At the DFT-r2SCAN level, Fe2O4Sr in P21, no. 4 shows a modulus of rigidity (G) of 31 GPa and an E-modulus of 80 GPa.
At the DFT-HSE06 level, BeMgSe2 in I-42d, no. 122 shows a theoretical smallest direct band-gap energy E_g,dir of 3.65 eV, a theoretical band gap including spin-orbit coupling of 3.52 eV, a ρ of 3.72 g/cm3 and an energy above the convex hull of competing phases of 45 meV atom⁻¹.